First-principles data

A surface Ag atom (bonded to 9 Ag, and to Zn of the adsorbate; level with the adsorbate-free surface's top heavy atom; one of 3 alike) beside the adsorbed product of the step ZnEt2 → ZnEt* + Et* on clean Ag(111) (coverage 0.87 per nm²) was studied in r2SCAN ΔSCF on r2SCAN+rVV10 geometries (remark: its lab check passed, but had no case like this; the product may have lower forms), where its core-level Ag 3d5/2 binding energy (from the Fermi level, calibrated to one measured line) equals 368.29 eV, its core-level Ag 3d5/2 binding-energy shift (relative to the substrate's own line) equals -0.02 eV, its initial-state part of the Ag 3d5/2 shift (relative to the substrate's own line) equals -0.02 eV and its final-state (screening) part of the Ag 3d5/2 shift (relative to the substrate's own line) equals 0.00 eV.
Within transition-state theory on RPBE with r2SCAN+rVV10's prefactor, an isolated Al adatom on Ir(111) under 1.5% biaxial tensile strain (remark: not checked against measurements) is found to have a rate per path of hopping in the easiest direction (25 °C) of 1.5e+08 s⁻¹, a rate per path of hopping in the easiest direction (100 °C) of 1.2e+09 s⁻¹, a rate per path of hopping in the easiest direction (250 °C) of 1.3e+10 s⁻¹ and a rate per path of hopping in the easiest direction (400 °C) of 4.9e+10 s⁻¹.